Calculated properties

| crystal | system | theory | remark | E_B(O 1s) (adsorbate-free surface E_vac = 0, calibrated to one experimental line) [eV] | ΔE_B(O 1s) relative to the substrate line [eV] |
|---|---|---|---|---|---|
| dried amorphous SiO2, with strained, exposed Si and 1.4 free OH per nm² | surface O atom (bonded to Si, and to Ga of the adsorbate; 0.8 Å below the adsorbate-free surface's top heavy atom) beside reacted GaEt3 (split into C4H10Ga (on O) and C2H5 (on Si)), coverage 0.69 per nm² | PBEsol ΔSCF on r²SCAN+rVV10 geometries | its lab check passed, but had no case like this; one small patch, and a learned potential made the glass; the surface is metastable, as it has a lower form; other products may be lower | 536.53 | -1.65 |